Relaxed structures from a DFT study of the aqueous oxidation of the Ge-Si bond of GeH2(OH)-SiH3 (a cluster model of SiGe) by H2O2 with NH3; 3 further explicit waters, its parts already together, multistep oxidation

They can include metastable forms and fragments. Learned potentials proposed many of the starting structures.

The reactants' complex (1 Ge, 17 H, 1 N, 6 O and 1 Si atoms, singlet), relaxed in B3LYP-D4 in a continuum of water:
26
pbc="F F F"
O 0.724 -0.222 0.831
Ge 0.629 -0.69 2.601
Si -1.635 -0.334 3.296
O -0.357 2.134 0.217
O -1.672 1.686 -0.179
N -0.749 -1.747 -0.796
O 2.884 0.297 -0.675
O 1.533 0.714 -3.016
O -1.163 0.832 -2.68
H 0.165 -0.839 0.231
H 1.089 -2.159 2.705
H 1.652 0.242 3.274
H -1.82 -0.777 4.703
H -1.972 1.108 3.191
H -2.545 -1.112 2.417
H 0.084 1.276 0.491
H -1.524 1.398 -1.123
H -1.072 -1.146 -1.558
H -0.253 -2.534 -1.221
H -1.581 -2.131 -0.342
H 2.137 0.107 -0.045
H 3.28 1.122 -0.355
H 2.043 0.561 -2.178
H 1.795 -0.008 -3.606
H -1.492 1.426 -3.372
H -0.179 0.795 -2.813

The products' complex (1 Ge, 17 H, 1 N, 6 O and 1 Si atoms, singlet), relaxed in B3LYP-D4 in a continuum of water:
26
pbc="F F F"
O -2.173 -0.587 -0.949
Ge -2.402 0.862 0.118
Si 0.949 -0.173 3.232
O -0.776 1.573 0.424
O 0.708 -0.197 1.636
N 0.943 1.342 -1.784
O -0.514 -2.21 0.465
O 2.629 -0.251 -0.163
O -0.92 -0.167 -3.328
H -1.603 -1.257 -0.484
H -3.192 1.875 -0.707
H -3.011 0.397 1.449
H 2.381 0.061 3.593
H 0.555 -1.458 3.889
H 0.162 0.904 3.909
H 1.366 2.167 -2.218
H -0.2 0.922 0.95
H 0.282 1.618 -1.021
H 0.403 0.795 -2.487
H 1.677 0.741 -1.345
H 0.15 -2.651 -0.086
H -0.017 -1.47 0.937
H 2.741 -1.176 -0.429
H 1.93 -0.267 0.563
H -0.648 -1.031 -3.67
H -1.419 -0.364 -2.493

An intermediate (1 Ge, 17 H, 1 N, 6 O and 1 Si atoms, singlet), relaxed in B3LYP-D4 in a continuum of water:
26
pbc="F F F"
O -0.839 1.45 -1.89
Ge -0.956 -0.256 -2.677
Si -1.462 -1.898 -0.997
O -1.686 0.554 0.537
O -0.894 -0.66 0.405
N 1.733 0.2 0.45
O 1.694 0.454 3.315
O 1.634 2.41 -1.347
O -0.408 -1.278 2.98
H -1.408 2.09 -2.345
H 0.419 -0.41 -3.377
H -2.019 -0.067 -3.787
H -2.844 -1.862 -0.436
H -0.365 -2.701 -0.368
H -1.773 -2.936 -2.109
H -1.421 1.061 -0.274
H 1.827 1.062 -0.128
H 1.916 0.394 1.455
H 2.387 -0.513 0.114
H 0.744 -0.159 0.37
H 0.935 -0.181 3.303
H 2.392 0.005 3.817
H 1.536 3.281 -0.936
H 0.712 2.133 -1.589
H -0.645 -1.095 2.029
H -1.21 -1.077 3.485
